compound; symmetry; case; measured; method; result
NiAuIn2; Fm-3m; -; -; r2SCAN+rVV10; volume 17.3 Å³ per atom
(012) Co3Ni5 surface; P2/m; -; -; the study of adsorption in HSE06 (starting from r2SCAN's structures); "adsorption energy of OH by HSE06 -0.77 eV; adsorption energy of Cl by HSE06 -1.68 eV; adsorption energy of Cl less that of OH by HSE06 -0.915 eV"
Zn2GeTe4; I-4; -; -; r2SCAN+rVV10; "density 5.70 g/cm³; energy above competing phases 16 meV/atom; cohesive energy 2.78 eV/atom"
ZnBeSe2; I-42d; -; -; r²SCAN; mean electron effective mass 0.24 electron masses
MgCu4Sn; F-43m; -; -; r²SCAN; volume 14.2 Å³ per atom
Ag2ZnGaF7; Imma; -; -; r²SCAN; electronic permittivity by r2SCAN 2.60
Sr2P2O7; P-1; -; -; HSE; calculated band gap 7.02 eV
GdAl2Si2; P-3m1; -; -; r²SCAN; bulk modulus 81 GPa
Mg2In2S5; P-3m1; -; -; rev-vdW-DF2; calculated band gap 1.08 eV
Bi3AsTe6; R3m; -; -; r2SCAN+D4; bulk modulus 28 GPa
TcMn4Ge3; P-31m; -; -; r²SCAN; formation energy -0.20 eV per atom
BiCu3Se4; I-42m; -; -; r²SCAN; volume 23.3 Å³ per atom
CaHf(BO3)2; R-3; -; -; r2SCAN+rVV10; formation energy -3.24 eV per atom
(110) Zr2RuOs surface; Fm-3m; -; -; r²SCAN; adsorption energy of H by r2SCAN -1.246 eV
InO; I4/mmm; -; -; HSE; calculated band gap 1.63 eV
KFeCl4; Pnna; -; -; r2SCAN+U+rVV10; "density 2.35 g/cm³; energy above competing phases -37 meV/atom"
(013) La3CuSn2 surface; Pnma; -; -; GGA-PBEsol; work function 3.27 eV
Gd2Si2O7; P21/c; B interstitial defect; -; r²SCAN; "volume that one added B atom takes up 20.6 Å³; change of the cell's net moment with one B atom added 0.24 μB"
VIn15Sb8P8; C2; -; -; r2SCAN+rVV10; "density 5.30 g/cm³; energy above competing phases 80 meV/atom; cohesive energy 3.21 eV/atom"
Sc2CuSi2; C2/m; -; -; r²SCAN; "elongation of the equilibrium shape 1.1; flatness of the equilibrium shape 1.13; share of the equilibrium shape on its main form of face 18 %; mean surface energy of the equilibrium shape 1.50 J/m²; formation energy of a 5 nm particle -0.548 eV per atom; sphericity of the equilibrium shape 0.95"
Fe13Ga3; Amm2; -; -; r²SCAN; volume 12.1 Å³ per atom
Na3InO3; P21/c; -; -; r2SCAN, Reuss's bound at 300 K; Reuss bulk modulus at 300 K by r2SCAN 49.1 GPa
Sc3Te2S2; C2/m; -; -; r2SCAN+rVV10; "elongation of the equilibrium shape 1.11; flatness of the equilibrium shape 1.24; share of the equilibrium shape on its main form of face 61 %; mean surface energy of the equilibrium shape 0.523 J/m²; formation energy of a 5 nm particle -1.703 eV per atom; sphericity of the equilibrium shape 0.82"
beta-SnSe; Cmcm; -; SnSe (orthorhombic, Pnma): band gap 0.9 eV; G0W0 with spin-orbit coupling; calculated band gap 0.62 eV